DFT results

formula & symmetry & case & theory & remark & result & expt. \\
\hline
Cs2AuMnBr6 & I4/mmm, tetragonal & neutral Au self-interstitial, 30-atom simulation cell & DFT-PBEsol & - & net μ_spin per cell 13 μ_B; largest single-site spin moment (m_max) 4.022 μ_B & - \\
TaIr3 & R-3m, rhombohedral & Nb dopant on a Ta site (site 1 of 2), 1 in every 12 substituted & DFT (LDA) & doubtful: it includes the strain energy of another functional's geometry & substitution energy 0.34 eV & - \\
ordered Ge0.5Si2.5C & P3m1, trigonal & (11-20)-oriented surface, 8.4 Å thick film & HSEsol & doubtful: this k-mesh is coarse for a metal & E_vac − E_VBM 4.82 eV & - \\
Co2Hf3Si4 & C2/m, monoclinic & (110)-oriented surface, 7.1 Å thick film & DFT-HSE06 & - & DOS within ~0.2 eV of E_F 0.428 states/eV per atom & - \\
La2AgF8 & C2/m, monoclinic & (010)-oriented surface, 5.6 Å thick film & r2SCAN+SOC & doubtful: it includes the strain energy of another functional's geometry & γ_surf 0.48 J m⁻² & - \\
Ta3VFe4P4 & Pm, monoclinic & - & optB86b-vdW & doubtful: it includes the strain energy of another functional's geometry & enthalpy of mixing ΔH_mix from the Pnma end members VFeP and TaFeP 4.366 meV/atom & - \\
La3Fe2N3P2 & I4/mmm, tetragonal & (100)-oriented surface, 3.8 Å thick film & PBEsol+DMFT & - & long-time d-shell moment in the paramagnet (maximum over sites) 1.763 μ_B; max. d-shell μ_inst 2.336 μ_B & - \\
ZrSnPtS6 & Cm, monoclinic & ultrathin sheet, 1-layer slab & r2SCAN+rVV10 & - & E_vac − E_VBM 6.68 eV & - \\
Ca3In3Sn2 & Cmcm, orthorhombic & - & r2SCAN+D3(BJ) & doubtful: it includes the strain energy of another functional's geometry & formation energy per atom -0.56 eV/atom & - \\
In2GaBSb4 & Pmm2, orthorhombic & - & DFT-r2SCAN & - & a-axis lattice constant 4.290 Å; b-axis length 8.604 Å; lattice constant c 6.254 Å & - \\
SrAs & P-6m2, hexagonal & (11-20)-oriented surface, 14.4 Å thick film & HLE17 & - & E_vac − E_VBM 3.11 eV & - \\
FeCo2Pt5Ni2 & P4/mmm & (110) surface, 3.8 Å film & DFT-HSE06 & doubtful: the cells may be in different spin or electronic states, so their differences needn't come from the stated change & DOS within ~0.2 eV of E_F 0.335 states/eV per atom; near-E_F spin polarization -25.27 %; largest single-site spin moment (m_max) 3.575 μ_B & - \\
PtSnV2Se8 & C2/m, monoclinic & - & r2SCAN+D3(BJ) & - & total magnetic moment per atom 0.20 μ_B/atom & - \\
Mn8N & Fm-3m & C substituting for N, 1 in 4 & DFT-HSE06 & - & net μ_spin per cell 121.5 μ_B; largest single-site spin moment (m_max) 4.071 μ_B & - \\
Mg3In2Ga & Cmmm, orthorhombic & (010)-oriented surface, 6.8 Å thick film & HSEsol & - & computed energy gap 0.00 eV & - \\
CeTi2O6 & P-31m, trigonal & neutral F interstitial, 27-atom simulation cell & DFT-HSE06 & - & computed width of the largest electronic gap close to E_F 2.549 eV; computed gap between the highest occupied and lowest unoccupied levels 2.549 eV; net μ_spin per cell 1 μ_B; largest single-site spin moment (m_max) 0.513 μ_B & undoped CeTi2O6 (C2/m): band gap 2.7 eV \\
Ca4Au3Sb & I4/mmm & - & r2SCAN+SOC & - & DOS within ~0.4 eV of E_F 0.402 states/eV per atom & - \\
Mg3Sn5O8 & P4mm, tetragonal & - & rVV10 & - & computed width of the largest electronic gap close to E_F 1.373 eV; computed gap between the highest occupied and lowest unoccupied levels 1.373 eV & - \\
ordered CsCuS0.5Se0.5 & Amm2, orthorhombic & - & DFT-r2SCAN & doubtful & orientationally averaged effective hole mass (harmonic average) 0.595 m_e & - \\
wurtzite ZnO & - & Nb dopant on a Zn site, 1 in every 18 substituted & DSH & doubtful: the moment doesn't fit the electron count, so bands are partly filled on this k-mesh & computed width of the largest electronic gap close to E_F 2.653 eV; computed gap between the highest occupied and lowest unoccupied levels 0.000 eV; net μ_spin per cell 2 μ_B; largest single-site spin moment (m_max) 1.560 μ_B & undoped ZnO (P63mc): band gap 3.4 eV (298 K) \\
Y3Al2N5 & Immm, orthorhombic & - & LAK & doubtful: it includes the strain energy of another functional's geometry & formation energy per atom -1.30 eV/atom & - \\
TbNi2Si2 & I4/mmm, tetragonal & - & DFT-PBEsol & - & DOS within ~0.2 eV of E_F 1.768 states/eV per atom; near-E_F spin polarization -66.16 %; largest single-site spin moment (m_max) 5.970 μ_B & - \\
Pb7Se4Te3 & Immm, orthorhombic & neutral antisite Pb on the Se sublattice (site 2 of 2), 28-atom simulation cell & EV93 & - & computed gap between the highest occupied and lowest unoccupied levels 0.000 eV & - \\
TaV2Mn3 & P4/mmm, tetragonal & (101)-oriented surface, 8.3 Å thick film & r2SCAN+rVV10 & - & work function Φ 4.13 eV & - \\